Simulation summary

formula; symmetry; system; functional; MLIP-predicted mean relative line width of the phonon modes at 300 K from the Peierls-Boltzmann equation [%]
CuZnO2; I-42d; temperature: 300; Boltzmann equation in PET-MAD, on a structure that the potential relaxed and DFT didn't; 11.59
Tl2Cd3Te4; C2/c, no. 15; temperature: 300; Boltzmann equation in PET-MAD, on a structure that the potential relaxed and DFT didn't; 15.68
Sr4SnBr10; P4/n, no. 85; temperature: 300; Boltzmann equation in PET-MAD, on a structure that the potential relaxed and DFT didn't; 16.00
K6Mg3As4S12; I-43d, no. 220; temperature: 300; Boltzmann equation in PET-MAD, on a structure that the potential relaxed and DFT didn't; 20.03